amorphous oxide of In and Zn in the atomic ratio 1:2, O atom (neighbours Zn at 1.98 Å (which has 5 O), Zn at 1.98 Å (4 O), In at 2.14 Å (5 O), In at 2.17 Å (5 O)), quenched structure 3 without defects, reorganized into a lower-energy form, spectrum broadened by 1 eV, energy scale aligned using the measured ZnO peak; LAK with a full core hole on r2SCAN geometries (remark: not checked against measurements; a learned potential made the glass); O K-edge absorption intensity at the top of peak 1 of 4 (as a cross section): 1.11 Mb; O K-edge XAS intensity at the top of peak 2 of 4 (as a cross section): 0.64 Mb; maximum cross-section of the 3rd of 4 peaks in the O K-edge absorption spectrum: 0.71 Mb; maximum cross-section of the 4th of 4 peaks in the O K-edge absorption spectrum: 0.52 Mb
amorphous In-Ga-Zn-O (In:Ga:Zn = 3:2:1), O atom (of a hydroxyl; neighbours Zn at 2.08 Å (which has 4 O), In at 2.15 Å (6 O), In at 2.32 Å (6 O); H at 0.999 Å; 1.0 Å from the defect) at interstitial H (charge +1; as a hydroxyl; nearest metals In at 2.5 Å, Zn at 2.5 Å, Zn at 2.8 Å, In at 2.9 Å and In at 3.0 Å), 1 eV smearing, energy calibration from the experimental ZnO peak position; LAK with a full core hole on r2SCAN geometries (remark: not checked against measurements; a learned potential made the glass); O K-edge absorption intensity at the top of peak 1 of 3 (as a cross section): 0.72 Mb; O K-edge XAS intensity at the top of peak 2 of 3 (as a cross section): 1.48 Mb; maximum cross-section of the 3rd of 3 peaks in the O K-edge absorption spectrum: 0.46 Mb
amorphous In-Ga oxide (In:Ga = 1:1), O atom (of a hydroxyl; neighbours Ga at 1.87 Å (which has 4 O), Ga at 1.88 Å (4 O); H at 1.014 Å; 1.01 Å from the defect) at interstitial H (charge +1; as a hydroxyl; nearest metals Ga at 2.3 Å, Ga at 2.4 Å, Ga at 2.7 Å, Ga at 2.8 Å and In at 2.9 Å), 1 eV broadening, energy scale calibrated to ZnO's measured peak; LAK with a full core hole on r2SCAN geometries (remark: not checked against measurements; a learned potential made the glass); absorption cross-section at the only O K-edge peak: 1.76 Mb
amorphous Ga-Zn oxide (Ga:Zn = 1:2), O atom (neighbours Ga at 1.77 Å (which has 3 O), Zn at 1.98 Å (4 O), Zn at 2.04 Å (4 O); 3.35 Å from the defect) at an O vacancy (charge +2; the missing O was bonded to 1 Ga and 2 Zn; nearest metals Zn at 1.7 Å, Ga at 2.6 Å, Zn at 3.1 Å, Zn at 3.2 Å and Ga at 3.3 Å), 1 eV broadening, energy scale calibrated to ZnO's measured peak; LAK with a full core hole on r2SCAN geometries (remark: not checked against measurements; a learned potential made the glass); O K-edge absorption intensity at the top of peak 1 of 5 (as a cross section): 0.45 Mb; O K-edge XAS intensity at the top of peak 2 of 5 (as a cross section): 0.87 Mb; maximum cross-section of the 3rd of 5 peaks in the O K-edge absorption spectrum: 0.87 Mb; maximum cross-section of the 4th of 5 peaks in the O K-edge absorption spectrum: 0.43 Mb; maximum cross-section of the 5th of 5 peaks in the O K-edge absorption spectrum: 0.39 Mb
amorphous Ga-Zn oxide (Ga:Zn = 2:1), O atom (neighbours Ga at 1.84 Å (which has 4 O), Ga at 1.85 Å (4 O), Ga at 2.00 Å (5 O)), defect-free, quenched sample 8, 1 eV broadening, energy scale calibrated to ZnO's measured peak; LAK with a full core hole on r2SCAN geometries (remark: not checked against measurements; a learned potential made the glass); O K-edge absorption intensity at the top of peak 1 of 3 (as a cross section): 1.20 Mb; O K-edge XAS intensity at the top of peak 2 of 3 (as a cross section): 0.89 Mb; maximum cross-section of the 3rd of 3 peaks in the O K-edge absorption spectrum: 0.42 Mb
amorphous oxide of In and Ga in the atomic ratio 2:1, O atom (neighbours Ga at 2.07 Å (which has 6 O), In at 2.11 Å (6 O), In at 2.14 Å (6 O), In at 2.42 Å (7 O); 3.67 Å from the defect) at an O vacancy (charge +2; the missing O was bonded to 2 In and 2 Ga; nearest metals In at 1.8 Å, Ga at 2.1 Å, In at 2.2 Å, Ga at 2.6 Å and Ga at 3.4 Å), 1 eV smearing, energy calibration from the experimental ZnO peak position; r2SCAN with a full core hole (remark: not checked against measurements; a learned potential made the glass; includes a lasting rearrangement of the glass); O K-edge absorption intensity at the top of peak 1 of 2 (as a cross section): 1.08 Mb; O K-edge XAS intensity at the top of peak 2 of 2 (as a cross section): 0.86 Mb
amorphous In-Ga-Zn oxide (In:Ga:Zn = 1:3:2), O atom (neighbours Ga at 1.91 Å (which has 4 O), Zn at 1.97 Å (3 O), Zn at 2.15 Å (4 O), In at 2.16 Å (5 O)), defect-free, quenched sample 8, 1 eV broadening, energy scale calibrated to ZnO's measured peak; LAK with a full core hole on r2SCAN geometries (remark: not checked against measurements; a learned potential made the glass); O K-edge absorption intensity at the top of peak 1 of 2 (as a cross section): 1.04 Mb; O K-edge XAS intensity at the top of peak 2 of 2 (as a cross section): 0.76 Mb
amorphous In-Ga-Zn oxide (In:Ga:Zn = 2:1:3), O atom (neighbours Ga at 1.88 Å (which has 5 O), In at 2.19 Å (6 O), In at 2.22 Å (6 O), In at 2.29 Å (6 O)), defect-free, quenched sample 5, 1 eV broadening, energy scale calibrated to ZnO's measured peak; r2SCAN with a full core hole (remark: not checked against measurements; a learned potential made the glass); O K-edge absorption intensity at the top of peak 1 of 2 (as a cross section): 1.19 Mb; O K-edge XAS intensity at the top of peak 2 of 2 (as a cross section): 0.87 Mb
amorphous oxide of Ga and Zn in the atomic ratio 5:1, mean spectrum of 8 random O atoms, defect-free, melt-quenched sample 5, broadened by 1 eV, energy scale aligned to the experimental peak of ZnO; r2SCAN with a full core hole (remark: not checked against measurements; a learned potential made the glass); absorption cross-section at the only O K-edge peak: 1.08 Mb
amorphous Ga2O3, O atom (neighbours Ga at 1.88 Å (which has 4 O), Ga at 1.93 Å (4 O), Ga at 1.94 Å (5 O); 2.36 Å from the defect) at an O vacancy (charge 0; the missing O was bonded to 3 Ga; nearest metals Ga at 1.5 Å, Ga at 1.6 Å, Ga at 2.1 Å, Ga at 3.2 Å and Ga at 3.4 Å), 1 eV smearing, energy calibration from the experimental ZnO peak position; r2SCAN with a full core hole (remark: not checked against measurements; a learned potential made the glass); O K-edge absorption intensity at the top of peak 1 of 4 (as a cross section): 0.91 Mb; O K-edge XAS intensity at the top of peak 2 of 4 (as a cross section): 0.84 Mb; maximum cross-section of the 3rd of 4 peaks in the O K-edge absorption spectrum: 0.92 Mb; maximum cross-section of the 4th of 4 peaks in the O K-edge absorption spectrum: 0.80 Mb
amorphous oxide of In and Ga in the atomic ratio 1:5, O atom (neighbours Ga at 1.84 Å (which has 4 O), Ga at 1.89 Å (4 O), In at 2.10 Å (6 O)), defect-free, melt-quenched sample 2, broadened by 1 eV, energy scale aligned to the experimental peak of ZnO; r2SCAN with a full core hole (remark: not checked against measurements; a learned potential made the glass); O K-edge absorption intensity at the top of peak 1 of 3 (as a cross section): 1.07 Mb; O K-edge XAS intensity at the top of peak 2 of 3 (as a cross section): 0.91 Mb; maximum cross-section of the 3rd of 3 peaks in the O K-edge absorption spectrum: 0.41 Mb
amorphous In-Ga-Zn-O (In:Ga:Zn = 1:4:1), O atom (neighbours Ga at 1.87 Å (which has 4 O), Ga at 1.92 Å (5 O), Ga at 1.94 Å (4 O), In at 2.62 Å (6 O)), defect-free, melt-quenched sample 2, broadened by 1 eV, energy scale aligned to the experimental peak of ZnO; r2SCAN with a full core hole (remark: not checked against measurements; a learned potential made the glass); O K-edge absorption intensity at the top of peak 1 of 2 (as a cross section): 1.36 Mb; O K-edge XAS intensity at the top of peak 2 of 2 (as a cross section): 1.16 Mb
amorphous In-Ga-Zn-O (In:Ga:Zn = 1:1:2), O atom (neighbours Ga at 1.85 Å (which has 4 O), Ga at 1.87 Å (4 O), Zn at 1.90 Å (4 O)), defect-free, melt-quenched sample 7, broadened by 1 eV, energy scale aligned to the experimental peak of ZnO; r2SCAN with half a core hole (remark: not checked against measurements; a learned potential made the glass); O K-edge absorption intensity at the top of peak 1 of 3 (as a cross section): 1.30 Mb; O K-edge XAS intensity at the top of peak 2 of 3 (as a cross section): 0.71 Mb; maximum cross-section of the 3rd of 3 peaks in the O K-edge absorption spectrum: 0.39 Mb
amorphous InGaZnO4 of low density (4.75 g/cm³), O atom (neighbours In at 2.09 Å (which has 5 O), In at 2.12 Å (5 O), In at 2.15 Å (4 O); 2.46 Å from the defect) at an O vacancy (charge 0; the missing O was bonded to 3 In; nearest metals In at 1.7 Å, In at 1.9 Å, In at 2.0 Å, Zn at 3.1 Å and Zn at 3.4 Å), 1 eV broadening, energy scale calibrated to ZnO's measured peak; LAK with a full core hole on r2SCAN geometries (remark: not checked against measurements; a learned potential made the glass); O K-edge absorption intensity at the top of peak 1 of 4 (as a cross section): 0.84 Mb; O K-edge XAS intensity at the top of peak 2 of 4 (as a cross section): 0.68 Mb; maximum cross-section of the 3rd of 4 peaks in the O K-edge absorption spectrum: 0.59 Mb; maximum cross-section of the 4th of 4 peaks in the O K-edge absorption spectrum: 0.56 Mb
amorphous oxide of In and Zn in the atomic ratio 1:5, O atom (neighbours Zn at 1.95 Å (which has 4 O), Zn at 2.04 Å (5 O), Zn at 2.05 Å (4 O), Zn at 2.11 Å (4 O); 1.92 Å from the defect) at an O vacancy (charge +2; the missing O was bonded to 4 Zn; nearest metals Zn at 1.9 Å, Zn at 2.0 Å, Zn at 2.1 Å, Zn at 2.5 Å and Zn at 2.9 Å), 1 eV smearing, energy calibration from the experimental ZnO peak position; r2SCAN with half a core hole (remark: not checked against measurements; a learned potential made the glass); O K-edge absorption intensity at the top of peak 1 of 2 (as a cross section): 1.28 Mb; O K-edge XAS intensity at the top of peak 2 of 2 (as a cross section): 0.49 Mb
amorphous oxide of In and Zn in the atomic ratio 1:3, O atom (neighbours Zn at 1.95 Å (which has 4 O), Zn at 2.05 Å (5 O), In at 2.14 Å (4 O), In at 2.27 Å (6 O); 1.93 Å from the defect) at an O vacancy (charge +2; the missing O was bonded to 1 In and 3 Zn; nearest metals Zn at 2.3 Å, In at 2.3 Å, Zn at 2.6 Å, Zn at 2.7 Å and Zn at 2.7 Å), 1 eV smearing, energy calibration from the experimental ZnO peak position; r2SCAN with half a core hole (remark: not checked against measurements; a learned potential made the glass); O K-edge absorption intensity at the top of peak 1 of 3 (as a cross section): 1.12 Mb; O K-edge XAS intensity at the top of peak 2 of 3 (as a cross section): 0.65 Mb; maximum cross-section of the 3rd of 3 peaks in the O K-edge absorption spectrum: 0.52 Mb
amorphous In-Ga-Zn-O (In:Ga:Zn = 1:1:4), O atom (of a hydroxyl; neighbours Zn at 1.97 Å (which has 5 O), Zn at 2.07 Å (5 O), Zn at 2.09 Å (5 O); H at 0.970 Å; 0.97 Å from the defect) at interstitial H (charge +1; as a hydroxyl; nearest metals Zn at 2.4 Å, Zn at 2.4 Å, Zn at 2.5 Å, Zn at 2.7 Å and In at 2.7 Å), 1 eV smearing, energy calibration from the experimental ZnO peak position; LAK with a full core hole on r2SCAN geometries (remark: not checked against measurements; a learned potential made the glass); O K-edge absorption intensity at the top of peak 1 of 3 (as a cross section): 0.88 Mb; O K-edge XAS intensity at the top of peak 2 of 3 (as a cross section): 1.23 Mb; maximum cross-section of the 3rd of 3 peaks in the O K-edge absorption spectrum: 0.69 Mb
amorphous In-Ga-Zn-O (In:Ga:Zn = 2:1:2), O atom (neighbours Ga at 1.84 Å (which has 4 O), Ga at 1.85 Å (4 O), Zn at 1.98 Å (4 O)), defect-free, melt-quenched sample 7, broadened by 1 eV, energy scale aligned to the experimental peak of ZnO; r2SCAN with a full core hole (remark: not checked against measurements; a learned potential made the glass); absorption cross-section at the only O K-edge peak: 1.45 Mb
amorphous oxide of Ga and Zn in the atomic ratio 1:1, O atom (neighbours Ga at 1.82 Å (which has 4 O), Ga at 1.83 Å (4 O), Zn at 1.96 Å (4 O)), defect-free, melt-quenched sample 3, broadened by 1 eV, energy scale aligned to the experimental peak of ZnO; r2SCAN with half a core hole (remark: not checked against measurements; a learned potential made the glass); O K-edge absorption intensity at the top of peak 1 of 2 (as a cross section): 1.24 Mb; O K-edge XAS intensity at the top of peak 2 of 2 (as a cross section): 1.40 Mb
amorphous In-Ga-Zn-O (In:Ga:Zn = 1:3:6), O atom (neighbours Zn at 1.95 Å (which has 4 O), Zn at 1.99 Å (4 O), Zn at 2.01 Å (4 O), Zn at 2.11 Å (4 O)), defect-free, melt-quenched sample 6, broadened by 1 eV, energy scale aligned to the experimental peak of ZnO; r2SCAN with a full core hole (remark: not checked against measurements; a learned potential made the glass); O K-edge absorption intensity at the top of peak 1 of 5 (as a cross section): 1.21 Mb; O K-edge XAS intensity at the top of peak 2 of 5 (as a cross section): 1.02 Mb; maximum cross-section of the 3rd of 5 peaks in the O K-edge absorption spectrum: 0.43 Mb; maximum cross-section of the 4th of 5 peaks in the O K-edge absorption spectrum: 0.41 Mb; maximum cross-section of the 5th of 5 peaks in the O K-edge absorption spectrum: 0.44 Mb
amorphous In-Ga-Zn oxide (In:Ga:Zn = 4:1:1), O atom (neighbours In at 2.17 Å (which has 6 O), In at 2.19 Å (6 O), In at 2.35 Å (6 O), In at 2.40 Å (5 O); 3.86 Å from the defect) at an O vacancy (charge 0; the missing O was bonded to 4 In; nearest metals In at 1.8 Å, In at 2.0 Å, In at 2.4 Å, In at 2.7 Å and In at 3.6 Å), 1 eV broadening, energy scale calibrated to ZnO's measured peak; r2SCAN with a full core hole (remark: not checked against measurements; a learned potential made the glass; it may ionize in a larger cell); O K-edge absorption intensity at the top of peak 1 of 2 (as a cross section): 1.06 Mb; O K-edge XAS intensity at the top of peak 2 of 2 (as a cross section): 0.97 Mb
amorphous In-Ga-Zn-O (In:Ga:Zn = 5:1:3), O atom (of a hydroxyl; neighbours In at 2.11 Å (which has 6 O), Zn at 2.13 Å (5 O); H at 1.008 Å; 1.01 Å from the defect) at interstitial H (charge +1; as a hydroxyl; nearest metals In at 2.5 Å, In at 2.6 Å, Zn at 2.6 Å, In at 2.7 Å and Zn at 2.7 Å), 1 eV smearing, energy calibration from the experimental ZnO peak position; LAK with a full core hole on r2SCAN geometries (remark: not checked against measurements; a learned potential made the glass); O K-edge absorption intensity at the top of peak 1 of 4 (as a cross section): 0.81 Mb; O K-edge XAS intensity at the top of peak 2 of 4 (as a cross section): 0.85 Mb; maximum cross-section of the 3rd of 4 peaks in the O K-edge absorption spectrum: 0.98 Mb; maximum cross-section of the 4th of 4 peaks in the O K-edge absorption spectrum: 0.97 Mb
amorphous oxide of In and Ga in the atomic ratio 1:2, O atom (neighbours In at 2.11 Å (which has 6 O), In at 2.20 Å (5 O), In at 2.24 Å (5 O), In at 2.29 Å (6 O)), defect-free, melt-quenched sample 2, broadened by 1 eV, energy scale aligned to the experimental peak of ZnO; r2SCAN with half a core hole (remark: not checked against measurements; a learned potential made the glass); O K-edge absorption intensity at the top of peak 1 of 4 (as a cross section): 1.08 Mb; O K-edge XAS intensity at the top of peak 2 of 4 (as a cross section): 0.85 Mb; maximum cross-section of the 3rd of 4 peaks in the O K-edge absorption spectrum: 0.91 Mb; maximum cross-section of the 4th of 4 peaks in the O K-edge absorption spectrum: 0.47 Mb
amorphous oxide of In and Zn in the atomic ratio 2:1, O atom (of a hydroxyl; neighbours In at 2.21 Å (which has 6 O), In at 2.30 Å (5 O), In at 2.37 Å (6 O); H at 0.970 Å; 0.97 Å from the defect) at interstitial H (charge +1; as a hydroxyl; nearest metals In at 2.6 Å, In at 2.6 Å, In at 2.9 Å, In at 3.4 Å and In at 3.5 Å), 1 eV smearing, energy calibration from the experimental ZnO peak position; r2SCAN with a full core hole (remark: not checked against measurements; a learned potential made the glass); O K-edge absorption intensity at the top of peak 1 of 2 (as a cross section): 1.69 Mb; O K-edge XAS intensity at the top of peak 2 of 2 (as a cross section): 0.76 Mb
amorphous In-Zn oxide (In:Zn = 1:1), O atom (neighbours Zn at 1.94 Å (which has 4 O), In at 2.13 Å (5 O), In at 2.24 Å (5 O), In at 2.24 Å (6 O)), defect-free, quenched sample 6, 1 eV broadening, energy scale calibrated to ZnO's measured peak; LAK with a full core hole on r2SCAN geometries (remark: not checked against measurements; a learned potential made the glass); O K-edge absorption intensity at the top of peak 1 of 4 (as a cross section): 1.05 Mb; O K-edge XAS intensity at the top of peak 2 of 4 (as a cross section): 0.64 Mb; maximum cross-section of the 3rd of 4 peaks in the O K-edge absorption spectrum: 0.59 Mb; maximum cross-section of the 4th of 4 peaks in the O K-edge absorption spectrum: 0.36 Mb